DFT results

crystal; case; method; remark; result
clean (100) surface of TiN; "reaction MoO2Cl2 → MoO2Cl2* (between the inhibitors) at a full inhibitor layer of butylsilane (bound by SiH3(nBu) → SiC4H11* + ½ H2; 5.6 per nm²), in-plane cell area 1.78 nm²"; rev-vdW-DF2//r2SCAN+rVV10; "not checked against measurements; the reference layer relaxed to a lower form; the top may be a constrained point on the way into the layer"; "transition-state energy relative to the separated reactants 2.95 eV; activation energy E_a referenced to the adsorbed state 3.21 eV"
amorphous Al2O3 surface bearing 7.2 OH groups per nm²; "reaction O-[C3H9Si]* + InCp → O-In* + [C3H9Si]C5H5 (InCp = (cyclopentadienyl)indium) at a full inhibitor layer of (dimethylamino)trimethylsilane (bound by SiMe3(NMe2) + H* → SiC3H9* + C2H7N; 2.7 per nm²), less one molecule per cell,, in-plane cell area 1.11 nm²"; optB88-vdW//r2SCAN+rVV10; "not checked against measurements; one patch of a glass that a learned potential made; the slab has a lower form"; "transition-state energy relative to the separated reactants 1.39 eV; activation energy E_a referenced to the adsorbed state 2.43 eV; reaction energy with the products still adsorbed, referenced to the separated reactants 0.79 eV; reaction energy between isolated reactants and isolated products 1.75 eV"
bare noncrystalline HfO2; "reaction [C6H6N]* + Ru(tmm)(CO)3 → [C6H6N]Ru(tmm)(CO)2* + CO (Ru(tmm)(CO)3 = tricarbonyl(trimethylenemethane)ruthenium) at a full inhibitor layer of aniline (bound by aniline → C6H6N* + H*; 1.7 per nm²), less one molecule per cell,, in-plane cell area 1.19 nm²"; HSE06-D3(BJ)//r2SCAN+rVV10; "not checked against measurements; an unconfirmed saddle; one patch of a glass that a learned potential made; the reference layer relaxed to a lower form"; "transition-state energy relative to the separated reactants 0.55 eV; activation energy E_a referenced to the adsorbed state 1.69 eV"
bare tungsten(110); "reaction [C6H5N]H* + Mo(NtBu)2(NMe2)2 → [C6H5N]Mo(NtBu)2(NMe2)* + HNMe2 (Mo(NtBu)2(NMe2)2 = bis(tert-butylimido)bis(dimethylamido)molybdenum) at a full inhibitor layer of aniline (bound by aniline → C6H6N* + ½ H2; 2.7 per nm²), in-plane cell area 1.48 nm²"; optB88-vdW//r2SCAN+rVV10; "not checked against measurements; from a constrained structure, not a true saddle"; "transition-state energy relative to the separated reactants 0.14 eV; activation energy E_a referenced to the adsorbed state 1.42 eV"
clean (100) surface of TiC; "reaction [C4H9S]* + Ru(EtCp)2 → EtCp* + [C4H9S]Ru(EtCp) (Ru(EtCp)2 = bis(ethylcyclopentadienyl)ruthenium) at a full inhibitor layer of butanethiol (bound by BuSH → C4H9S* + H*; 2.5 per nm²), in-plane cell area 1.21 nm²"; r2SCAN+rVV10; "not checked against measurements; from a constrained structure, not a true saddle"; "transition-state energy relative to the separated reactants 2.40 eV; activation energy E_a referenced to the adsorbed state 3.43 eV"
bare copper(111); "reaction C4H3S* + H2O → thiophene + OH* at a full inhibitor layer of thiophene (bound by thiophene → C4H3S* + ½ H2; 4.7 per nm²), in-plane cell area 1.48 nm²"; rev-vdW-DF2//r2SCAN+rVV10; "r2SCAN+rVV10 missed its lab check on layers' densities and losses; a higher saddle may lie on the way; the reference surface relaxed to a lower form; the surface rearranged as it relaxed"; transition-state energy relative to the separated reactants 0.71 eV
amorphous WO3 with 4.1 × 10¹⁴ OH/cm² (model of W native oxide); "reaction Ru(tmm)(CO)3 → Ru(tmm)(CO)2* + CO (Ru(tmm)(CO)3 = tricarbonyl(trimethylenemethane)ruthenium) at a full inhibitor layer of 3-hexyne (bound by hexyne + H* → C6H11*; 2.7 per nm²), less one molecule per cell,, in-plane cell area 1.46 nm²"; rev-vdW-DF2//r2SCAN+rVV10; "not checked against measurements; from a constrained structure, not a true saddle; one patch of a glass that a learned potential made"; "transition-state energy relative to the separated reactants 1.52 eV; activation energy E_a referenced to the adsorbed state 2.11 eV; change in transition-state energy on inhibition, inhibited minus uninhibited, most favourable site on each surface 0.46 eV"
bare ruthenium(0001); "reaction C3H7O* + H2O → iPrOH + OH* at a full inhibitor layer of isopropanol (bound by iPrOH → C3H7O* + ½ H2; 3.8 per nm²), in-plane cell area 1.57 nm²"; optB88-vdW//r2SCAN+rVV10; "r2SCAN+rVV10 missed its lab check on layers' densities and losses; a lower path may exist; a structure isn't fully relaxed"; transition-state energy relative to the separated reactants 0.12 eV
amorphous Si3N4 with 4.3 NH2 and 4.3 NH per nm²; "reaction N-H* + Hf(NMe2)4 → N-Hf(NMe2)3* + HNMe2 (Hf(NMe2)4 = tetrakis(dimethylamido)hafnium) at a full inhibitor layer of 1,2-ethanedithiol (bound by ethanedithiol + NH2* → C2H5S2* + NH3; 3.4 per nm²), 1.16 nm² cell"; ωB97M-V//r2SCAN+rVV10; "not checked against measurements; an unconfirmed saddle; its edge-sharing tetrahedra may be unusually reactive; one patch of a glass that a learned potential made; the reference layer relaxed to a lower form; the slab has a lower form"; "transition-state energy relative to the separated reactants 1.10 eV; activation energy E_a referenced to the adsorbed state 2.01 eV; change in transition-state energy on inhibition, inhibited minus uninhibited, most favourable site on each surface 2.09 eV"
bare Mo(110); "reaction Mo(cht)(CO)3 → Mo(cht)(CO)2* + CO* (Mo(cht)(CO)3 = tricarbonyl(cycloheptatriene)molybdenum) at a full inhibitor layer of acetic acid (bound by AcOH → C2H3O* + O* + ½ H2; 3.9 per nm²), less one molecule per cell,, 1.54 nm² cell"; optB88-vdW//r2SCAN+rVV10; "not checked against measurements; a higher saddle may lie on the way"; "transition-state energy relative to the separated reactants -1.12 eV; activation energy E_a referenced to the adsorbed state 0.36 eV; change in transition-state energy on inhibition, inhibited minus uninhibited, most favourable site on each surface 3.53 eV"
Si(100)-(2×1), with one OH and one H on each dimer, and every OH on the same side of the row; "reaction O-H* + HfCl4 → O-HfCl3* + HCl at a full inhibitor layer of (dimethylamino)trimethylsilane (bound by SiMe3(NMe2) + H* → SiC3H9* + C2H7N; 3.4 per nm²), less one molecule per cell,, 1.18 nm² cell"; optB88-vdW//r2SCAN+rVV10; "not checked against measurements; from a constrained structure, not a true saddle"; "transition-state energy relative to the separated reactants -0.09 eV; activation energy E_a referenced to the adsorbed state 1.00 eV; change in transition-state energy on inhibition, inhibited minus uninhibited, most favourable site on each surface 0.51 eV"
amorphous SiO2 surface bearing 4.1 OH groups per nm²; "reaction O-H* + HfCp(NMe2)3 → O-Hf(C5H5)(NMe2)2* + HNMe2 (HfCp(NMe2)3 = (cyclopentadienyl)tris(dimethylamido)hafnium) at a full inhibitor layer of (dimethylamino)dimethyl(octyl)silane (bound by SiMe2(nOct)(NMe2) + H* → SiC10H23* + C2H7N; 2.8 per nm²), less one molecule per cell,, in-plane cell area 1.45 nm²"; optB88-vdW//r2SCAN+rVV10; "not checked against measurements; an unconfirmed saddle; one patch of a glass that a learned potential made; the reference layer relaxed to a lower form; the slab has a lower form"; "transition-state energy relative to the separated reactants -0.08 eV; activation energy E_a referenced to the adsorbed state 1.14 eV; change in transition-state energy on inhibition, inhibited minus uninhibited, most favourable site on each surface 1.83 eV"
amorphous TiO2 surface bearing 4.1 OH groups per nm²; reaction O-H* + Mo(C6H6)2 → O-Mo(C6H6)(C6H6·H)*, in-plane cell area 1.46 nm²; r2SCAN+rVV10; "this method missed its lab check on barriers; a lower path may exist; a structure isn't fully relaxed; one patch of a glass that a learned potential made; the path was followed in a higher electronic state"; transition-state energy relative to the separated reactants 0.32 eV
amorphous MoO3 with 4.1 OH per nm² (a model of molybdenum's native oxide); "reaction [C2H5O]* + Ru(tmm)(CO)3 → [C2H5O]Ru(tmm)(CO)2* + CO (Ru(tmm)(CO)3 = tricarbonyl(trimethylenemethane)ruthenium) at a full inhibitor layer of ethanol (bound by EtOH + OH* → C2H5O* + H2O; 3.4 per nm²), less one molecule per cell,, 1.46 nm² cell"; HSE06-D3(BJ)//r2SCAN+rVV10; "not checked against measurements; from a constrained structure, not a true saddle; one patch of a glass that a learned potential made"; "transition-state energy relative to the separated reactants 1.43 eV; activation energy E_a referenced to the adsorbed state 2.22 eV"
hydroxylated monoclinic ZrO2(-111), with 4.5 bridging OH per nm²; "reaction [C5H7O2]* + Zr(NMe2)4 → NMe2* + [C5H7O2]Zr(NMe2)3* (Zr(NMe2)4 = tetrakis(dimethylamido)zirconium) at a full inhibitor layer of acetylacetone (enol) (bound by Hacac + OH* → C5H7O2* + H2O; 3.0 per nm²), 1.33 nm² cell"; r2SCAN+rVV10; "not checked against measurements; a higher saddle may lie on the way; an unconfirmed saddle"; "transition-state energy relative to the separated reactants 1.77 eV; activation energy E_a referenced to the adsorbed state 2.44 eV"
OH-terminated wurtzite ZnO(0001) with a bridging hydroxyl density of 5.6 nm⁻²; "reaction O-[C3H9Si]* + HfCl4 → O-HfCl3* + [C3H9Si]Cl at a full inhibitor layer of (dimethylamino)trimethylsilane (bound by SiMe3(NMe2) + H* → SiC3H9* + C2H7N; 2.8 per nm²), less one molecule per cell,, in-plane cell area 1.44 nm²"; rev-vdW-DF2//r2SCAN+rVV10; "not checked against measurements; an unconfirmed saddle; the polar slab has an unscreened field"; "transition-state energy relative to the separated reactants -0.84 eV; activation energy E_a referenced to the adsorbed state 2.32 eV"